non-polar orthorhombic (Pbcn) HfO2 with Sc on 6.25% of the cation sites, compensating vacancies on 1.56% of the O sites and uncompensated vacancies on 1.56% of the O sites, zero pressure, one Hf₃₀Sc₂O₆₂ SQS
functional: DFT-r2SCAN
remark: not checked against measurements
relative energy with respect to the ferroelectric Pca2_1 phase: 48.4 meV per formula unit

strontium- and zirconium-codoped wurtzite GaN, with 8.33% and 8.33% of cation sites occupied, respectively, zero pressure, one Ga₄₀Sr₄Zr₄N₄₈ SQS
functional: HSE06 on r2SCAN+rVV10 geometries
remark: this method missed its lab check
calculated E_gap (counting any defect levels): 2.65 eV

GaP in F-43m, S on P's site at the coherent twin boundary on (111), a rotation twin, charge +1, relative to its site in the bulk on the polar fault's lower-energy side
functional: PBEsol on rescaled r2SCAN geometries (VASP)
remark: not checked against measurements; uncertain by about 0.005 eV from the potential step across the fault
site energy at 1.2 Å from the fault center toward the cation face (hexagonal stacking): -0.019 eV
site energy E_site in cubic (ABC) stacking at a distance of 2.0 Å from the central plane of the fault in the anion-face direction: 0.001 eV

tetragonal (P42/nmc) ZrO2 with Er on 6.25% of the cation sites and compensating vacancies on 1.56% of the O sites, clamped to the polar phase's (001) plane at -2% biaxial strain, in its own lowest orientation, one quasi-random Zr30Er2O63 cell
functional: DFT-PBEsol
remark: not checked against measurements; 4f levels left out
calculated E_gap (counting any defect levels): 3.89 eV

*IrCl(CO)₃ + *AlCl₂ → *Ir(CO)₃ + *AlCl₃ on the mixed Al/Ir-terminated IrAl(110) surface
functional: optB88-vdW//rev-vdW-DF2
remark: the same calculation in rev-vdW-DF2 missed its lab check; only an estimate, as no saddle converged; the top lies below the separated reactants or products
activation energy relative to the separately adsorbed reactants: -0.02 eV

antiparallel bilayer SnSe₂ with AbC AcB stacking, under -2% biaxial strain, stacking listed bottom to top, anions in uppercase
functional: rev-vdW-DF2
remark: not checked against measurements
change in electrostatic potential from the bottom vacuum to the top vacuum: 25.2 mV
interlayer shear mode frequency in the rigid-layer approximation: 17.3 1/cm
rigid-layer LBM frequency: 26.8 1/cm
average electrostatic potential at the top-layer atoms relative to the bottom-layer atoms: 30.4 mV

N_O defect in amorphous InGaZnO₄ with a low mass density of 5.53 g cm⁻³, O site originally coordinated by Ga (1.90 Å), two Zn (2.02 and 2.12 Å) and In (2.11 Å)
functional: DFT-r2SCAN
remark: a learned potential made the glass; not checked against measurements, and a related check on crystals missed; one site in one model
O-vacancy filling reaction energy vs. ½N₂ (q_empty = 0, q_filled = -1, EF at CBM, favorable below zero): 0.26 eV
O-vacancy filling reaction energy vs. ½N₂ (q_empty = +2, q_filled = -1, EF at CBM, favorable below zero): 0.72 eV

solid phase of Cr(C₆H₆)₂, molecular crystal, space group Pa-3, 4 formula units per primitive cell
functional: PBE0-D4//rev-vdW-DF2
remark: the same calculation in rev-vdW-DF2 missed its lab check on differences between like compounds; melting and decomposition are ignored; this method overstates metal-organics' vapor pressures, on average over tenfold
base-10 logarithm of the vapor pressure in Pa at 25 °C: 0.1
base-10 logarithm of the vapor pressure in Pa at 75 °C: 2.0
base-10 logarithm of the vapor pressure in Pa at 125 °C: 3.5
base-10 logarithm of the vapor pressure in Pa at 175 °C: 4.6
temperature for a sublimation pressure of 1 Torr: 351 K

slab model of the orthorhombic Pca21 Hf₀.₅Zr₀.₅O₂ (001) surface (free-standing, 2 cation layers), polar axis c, Hf and Zr in alternate planes, 1×2 cell, with 1 × (O²⁻ added on the positive face and O²⁻ taken off on the negative face) per 53 Å² cell, faces named by its polarization as cut
functional: r2SCAN+rVV10
remark: not checked against measurements; the film left that phase as it relaxed, and what it became depends on the search
average bond length of 2-fold coordinated O at the positive polar surface: 1.96 Å
mean QTAIM charge of O with 2 nearest-neighbour cations at the polarisation's positive face: -1.21 e
average bond length of 4-fold coordinated O at the positive polar surface: 2.21 Å
mean QTAIM charge of O with 4 nearest-neighbour cations at the polarisation's positive face: -1.37 e

CH₃C(N)NH/Co(0001) adsorption system
functional: rev-vdW-DF2
nearest surface Co distance from adsorbate C: 2.13 Å
nearest surface Co distance from adsorbate N: 1.88 Å
C–H bond length in the adsorbate: 1.10 Å
intra-adsorbate C–C bond length: 1.50 Å
max. C-N bond length (adsorbate): 1.37 Å
N–H bond length in the adsorbate: 1.03 Å

C diffusion along the Σ3 (112)[1-10] symmetric tilt grain boundary in bcc W
functional: RPBE
remark: the same calculation in r2SCAN missed its lab check
diffusion activation energy along [1-10], including any defect formation: 2.32 eV
diffusion activation energy along [11-1], including any defect formation: 2.54 eV
activation energy in the easiest direction minus the bulk value: 0.84 eV
Qgb − Qv + E_seg (minimum over directions, E_seg < 0 for segregation): -0.71 eV

bare Mo(110) versus amorphous SiO2 with 4.1 OH per nm², initial uptake of Mo(C6H6)2 after the inhibitor (dimethylamino)trimethylsilane (100 Pa; a full layer wherever it stays), precursor at 10 Pa
functional: transition-state theory on optB88-vdW//r2SCAN+rVV10 (no better than guessing on published processes)
remark: r2SCAN+rVV10 missed its lab check on sticking probabilities; first steps on ideal surfaces, not a film's selectivity; one patch of a glass that a learned potential made; the slab has a lower form; this approach missed its lab check on selectivity; uptake on Mo(110) is rough; uptake on SiO2 is rough
log10[uptake rate on Mo(110) / uptake rate on SiO₂] at 150 °C: 26.5

the gas-phase reaction AgCl(N2) → AgCl + N2
functional: PBE0-D3(BJ)
remark: not checked against measurements
bond dissociation enthalpy at 298 K: 51.9 kJ mol⁻¹
entropy of reaction, ΔS_rxn (T = 298 K, P = 1 bar): 128 J/(mol K)

the gas-phase dissociative ionization e⁻ + IrO2Cl → IrO2 + Cl⁺ + 2 e⁻
functional: r2SCAN-D4//ωB97X-D3(BJ)
remark: not checked against measurements
thermodynamic energy threshold E_thr at 0 K: 16.80 eV

3C-silicon carbide in F-43m, no. 216, substitutional Au impurity at the Si site (Au_Si), neutral charge state, spin moment 3 μB, defect density 1×10²⁰ cm⁻³
functional: HSE06 (partly with r2SCAN force constants) + T-matrix and Boltzmann transport
remark: the same calculation in r2SCAN missed its lab check; leaves out scattering by the defect's spin or reorientation; from a small supercell, whose images affect the defect strongly
lattice contribution to the thermal conductivity at 200 K: 205 W m-1 K-1
lattice contribution to the thermal conductivity at 400 K: 151 W m-1 K-1
lattice contribution to the thermal conductivity at 600 K: 117 W m-1 K-1

amorphous TiO2 with 4.1 OH per nm², reaction C2H3O2* + H2O → AcOH + OH* at a full inhibitor layer of acetic acid (bound by AcOH + OH* → C2H3O2* + H2O; 4.1 per nm²), 1.46 nm² cell, gas at 10 Pa
functional: transition-state theory on rev-vdW-DF2//r2SCAN+rVV10
remark: r2SCAN+rVV10 missed its lab check on layers' densities and losses; one patch of a glass that a learned potential made
log10 kr (reverse reaction, kr in s⁻¹) at 250 °C: 12.8
kB T² d ln k_des/dT for the gaseous product at 250 °C: 1.09 eV
250 °C desorption rate constant of the gaseous product, as log10(k/s⁻¹): 7.0
lg of the reactive collision probability at the surface at 250 °C: -2.7

Nb3Si2 in P4/mbm, r2SCAN structure
functional: LAK
product of bulk resistivity and electron mean free path for current along a, with constant mean free path: 11.3 ×10⁻¹⁶ Ω m²
ρλ along the c axis at constant λ: 19.2 ×10⁻¹⁶ Ω m²
ρλ (constant λ, from direction-averaged σ): 13.1 ×10⁻¹⁶ Ω m²

the aqueous cleavage of the Si-Ge bond of SiH(OH)2-GeH3 (a cluster model of SiGe) by F⁻, 3 further explicit waters, etchant at 1 mol/L, associative path
functional: ωB97M-V/C-PCM//B3LYP-D4
remark: this method missed its lab check
ΔG(separated reactants → reactant complex) at 25 °C: 9.3 kJ mol⁻¹
Gibbs free energy of the first transition state (Si-F bond formation) relative to the separated reactants at 25 °C: 34.2 kJ mol⁻¹
free energy of intermediate 1 (adduct) at 25 °C with respect to the separated reactants: 21.5 kJ mol⁻¹
ΔG of the second intermediate vs. separated reactants (bond broken, new group bound to the center, 25 °C): -14.8 kJ mol⁻¹
G(TS3, H transfer) − G(isolated reactants) at 25 °C: -0.4 kJ mol⁻¹
ΔG of the product complex vs. separated reactants (25 °C): -71.8 kJ mol⁻¹

unsupported (001) nanosheet comprising 6 cationic layers of m-ZrO₂ (P21/c), O → 2 Cl substitution, 1 per 27 Å² on each side
functional: r2SCAN+rVV10
remark: the same calculation in HSE06 missed its lab check; the k-mesh can miss a band edge
ionization energy from the bulk VBM averaged over both surfaces: 8.40 eV

Al_6 cluster on the clean W-terminated WC(0001) surface, most stable structure located, not reacted with the substrate
functional: RPBE
remark: the same calculation in r2SCAN+rVV10 missed its lab check; a much lower form may have been missed; a larger cell may hold a lower, longer shape
per-atom dissociation energy of the supported cluster into isolated adatoms: 1.00 eV
detachment energy of one atom to an isolated adatom: 1.53 eV
excess energy per atom relative to the bulk metal: -0.63 eV
Eb/n relative to isolated gas-phase atoms (positive = bound): 3.78 eV
fragmentation energy into adsorbed clusters of 4 and 2 atoms: 1.92 eV
fragmentation energy into adsorbed clusters of 3 and 3 atoms: 1.33 eV

HCOOH adsorbed on bare rutile SnO2(110), coverage 0.78 per nm², reacted: split into CHO2 (on Sn) and H (on O), 1 O-H bond opened
functional: RPBE-D3//r2SCAN+rVV10
remark: depends on the slab's thickness; other products may be lower
energy change on reactive adsorption of the gas-phase molecule (negative if exothermic): -2.25 eV

hydroxylated (-111) face of monoclinic-phase HfO₂ with singly coordinated OH at 2.3 nm⁻² and bridging OH at 2.3 nm⁻², loss peak (mostly the O-H stretch of weakly hydrogen-bonded OH bonded to Hf) in the infrared difference spectrum (after less before, reacting groups only, field normal to the surface, 20 cm-1 line width) of the step (O)2HfCl2* + H2O → (O)2HfCl(OH)* + HCl (earlier: HfCl4 binds at O-H and loses Cl as HCl, then the grafted group loses Cl as HCl to another O-H), simulation cell of 1.3 nm²
functional: r2SCAN+rVV10
remark: not checked against measurements; the product may have lower forms
magnitude of the negative IR difference peak per cell, as the intensity of one line of equal height: 20 km/mol

bare, unpassivated (110) NiAl, surface Al atom (bonded to 6 Ni and 2 Al, and to N of the adsorbate; 0.2 Å above the adsorbate-free surface's top heavy atom) beside intact adsorbed tBuNH2, areal coverage of 1.08 per square nanometer
functional: r2SCAN ΔSCF on r2SCAN+rVV10 geometries
remark: its lab check passed, but had no case like this; its calibration, in a metal, may not carry over
Al 2p3/2 binding energy (referenced to the Fermi level, calibrated to one measured line): 72.79 eV

an isolated pair of neutral Ti and Cd atoms, lowest electronic state found
functional: scalar-relativistic r2SCAN
HOMO eigenvalue at an interatomic distance of 0.7 Å: -3.82 eV
HOMO eigenvalue at an interatomic distance of 0.8 Å: -3.84 eV
HOMO eigenvalue at an interatomic distance of 0.9 Å: -3.90 eV
HOMO eigenvalue at an interatomic distance of 1 Å: -4.21 eV
HOMO eigenvalue at an interatomic distance of 1.1 Å: -4.19 eV
HOMO eigenvalue at an interatomic distance of 1.2 Å: -4.02 eV